First-principles data

Task: estimate the r²SCAN with a full core hole result for an O atom (neighbours Ga at 1.86 Å (which has 4 O), Zn at 1.98 Å (5 O), Ga at 2.09 Å (6 O), In at 2.39 Å (3 O); 3.49 Å from the defect) at an O vacancy (charge 0; the missing O was bonded to 1 In, 1 Ga and 2 Zn; nearest metals In at 1.5 Å, Ga at 1.8 Å, Zn at 2.2 Å, Zn at 2.7 Å and Ga at 3.5 Å) in amorphous InGaZnO4 (cooled at 3 K/ps) (1 eV broadening, energy scale calibrated to ZnO's measured peak) (remark: such values missed their lab check; a learned potential made the glass; includes a lasting rearrangement of the glass).
Answer: O K-edge absorption onset at a cross section of 0.25 Mb 532.45 eV, intensity-weighted mean energy of the O K-edge absorption (528–548 eV) 538.51 eV, 1st peak energy in O K-XANES (of 2 peaks) 534.7 eV and photon energy of O K-edge absorption peak 2 of 2 539.5 eV